DFT results

Task: estimate the r²SCAN+SOC result for rhombohedral B5Bi2As2Sb (R3m, rhombohedral) (biaxially strained by +2% in the (0001) plane).
Answer: strain-induced change in total energy 10.66 meV per atom and ⟨σ∥⟩ (tension positive) 4.719 GPa

Q: What does PET-OMAD-S (machine-learned potential) give for hexagonal LuAuGe (P63mc, hexagonal) ([1-100] axis strained uniaxially by +2%)?
A: The strain-induced change in total energy is 2.349 meV per atom and the stress along the uniaxial loading direction (positive for tension) is 1.916 GPa.

Task: estimate the r²SCAN result for orthorhombic InAl2B2N5 (Imm2, orthorhombic) ([001] axis strained uniaxially by -1.5%).
Answer: strain-induced change in total energy 2.268 meV per atom and stress along the uniaxial loading direction (positive for tension) -5.188 GPa

Task: estimate the LDA result for monoclinic RbPBr6 (C2/m, monoclinic) (ε_biax = +3% in the (001) plane, all other strains zero).
Answer: strain-induced change in total energy 4.643 meV per atom and ⟨σ∥⟩ (tension positive) 0.737 GPa

Q: What does r²SCAN give for half-Heusler ZrPtSn ([001] axis strained uniaxially by -3%)?
A: The strain-induced change in total energy is 10.43 meV per atom and the stress along the uniaxial loading direction (positive for tension) is -5.221 GPa.

Task: estimate the r²SCAN result for rhombohedral LaAlO3 (R-3c, rhombohedral) (biaxially strained by +2.4% in the (10-10) plane).
Answer: strain-induced change in total energy 13.60 meV per atom and ⟨σ∥⟩ (tension positive) 8.900 GPa

Q: What does PET-OMat-S (machine-learned potential) give for tetragonal BaLaS2F (P4/nmm, tetragonal) (ε_biax = +1% in the (100) plane, all other strains zero)?
A: The strain-induced change in total energy is 1.894 meV per atom and the ⟨σ∥⟩ (tension positive) is 1.121 GPa.

Q: What does HSE06 give for MgHg6Se5Te2 (R3m) (-1.6% biaxial strain in the (0001) plane)?
A: The strain-induced change in total energy is 4.062 meV per atom and the ⟨σ∥⟩ (tension positive) is -1.320 GPa.

Q: What does AM05 give for cubic InN (biaxially strained by -1.6% in the (001) plane)?
A: The strain-induced change in total energy is 3.405 meV per atom and the ⟨σ∥⟩ (tension positive) is -2.184 GPa.

Task: estimate the r²SCAN+D3(BJ)+SOC result for tetragonal K2TlTaSe4 (I-42m, tetragonal) (biaxially strained by -3.6% in the (001) plane).
Answer: strain-induced change in total energy 12.94 meV per atom and ⟨σ∥⟩ (tension positive) -2.003 GPa

Task: estimate the PBEsol result for SnSi7 (R3m) (-3% biaxial strain in the (0001) plane, other dimensions held).
Answer: strain-induced change in total energy 26.62 meV per atom and ⟨σ∥⟩ (tension positive) -6.947 GPa

Q: What does PBEsol give for stannite Cu2CdSiTe4 ([100] axis strained uniaxially by -2%)?
A: The strain-induced change in total energy is 1.372 meV per atom and the stress along the uniaxial loading direction (positive for tension) is -0.787 GPa.

Task: estimate the EAM (force field) result for W (Im-3m) (+0.5% uniaxial strain along [111]).
Answer: strain-induced change in total energy 0.477 meV per atom and stress along the uniaxial loading direction (positive for tension) 1.948 GPa

Task: estimate the PET-OMat-S (machine-learned potential) result for tetragonal SrAuIn2Ge (I4mm, tetragonal) (+1% [110] uniaxial strain, lateral dimensions fixed).
Answer: strain-induced change in total energy 0.668 meV per atom and stress along the uniaxial loading direction (positive for tension) 0.805 GPa

Q: What does MACE-MPA-0 (machine-learned potential) give for monoclinic AgPbBr3 (Pm, monoclinic) (biaxially strained by +2.4% in the (001) plane)?
A: The strain-induced change in total energy is 2.904 meV per atom and the ⟨σ∥⟩ (tension positive) is 0.507 GPa.

Q: What does PET-OMat-S (machine-learned potential) give for TaWMo4 (Cmmm) (-3% biaxial strain in the (010) plane, other dimensions held)?
A: The strain-induced change in total energy is 58.11 meV per atom and the ⟨σ∥⟩ (tension positive) is -20.70 GPa.

Task: estimate the LDA result for tetragonal K2HgSiSe4 (I-42m, tetragonal) ([001] axis strained uniaxially by +2.4%).
Answer: strain-induced change in total energy 2.983 meV per atom and stress along the uniaxial loading direction (positive for tension) 1.752 GPa

Task: estimate the r²SCAN+D3(BJ) result for rhombohedral AlSiS (R-3m, rhombohedral) (biaxially strained by +1.5% in the (0001) plane).
Answer: strain-induced change in total energy 4.754 meV per atom and ⟨σ∥⟩ (tension positive) 2.365 GPa

Task: estimate the vdW-DF2 result for hawleyite (CdS) (+1.5% [111] uniaxial strain, lateral dimensions fixed).
Answer: strain-induced change in total energy 1.164 meV per atom and stress along the uniaxial loading direction (positive for tension) 1.125 GPa

Task: estimate the GFN1-xTB (tight binding) result for alpha-Ti (P63/mmc) (+0.5% uniaxial strain along [11-20]).
Answer: strain-induced change in total energy 0.363 meV per atom and stress along the uniaxial loading direction (positive for tension) 0.820 GPa

Task: estimate the r²SCAN result for rhombohedral ordered InAs0.4Sb0.6 (R3m, rhombohedral) (biaxially strained by +0.75% in the (11-20) plane).
Answer: strain-induced change in total energy 0.961 meV per atom and ⟨σ∥⟩ (tension positive) 0.664 GPa

Task: estimate the GFN1-xTB (tight binding) result for hexagonal-diamond Ge (P63/mmc, hexagonal) (biaxially strained by +2.4% in the (0001) plane).
Answer: strain-induced change in total energy 11.69 meV per atom and ⟨σ∥⟩ (tension positive) 2.994 GPa

Task: estimate the r²SCAN result for rhombohedral GaAlB2N4 (R3m, rhombohedral) (ε_biax = +1% in the (0001) plane, all other strains zero).
Answer: strain-induced change in total energy 2.812 meV per atom and ⟨σ∥⟩ (tension positive) 5.812 GPa

Q: What does vdW-DF3-opt2 give for triclinic CdInAlSe3Te (P1, triclinic) ([100] axis strained uniaxially by +3.6%)?
A: The strain-induced change in total energy is 3.003 meV per atom and the stress along the uniaxial loading direction (positive for tension) is 1.042 GPa.